Calculated properties

crystal	space group	method	volume [Å³/atom]
LiTlPbCl4	P21/m	r2SCAN+rVV10	26.2